formula, space group, theory, remark, magnetic moment per atom [μB/atom]
In2AgAsS2, "Cc, monoclinic", DFT-r2SCAN, -, 0.00
FeSc2Pa, "Pnma, orthorhombic", DFT-r2SCAN, the magnetic order is undecided, 0.20
V4MgO10, "Amm2, orthorhombic", DFT-HSE06, -, 0.00
VNb2C2, "C2/m, monoclinic", DFT-r2SCAN, -, 0.00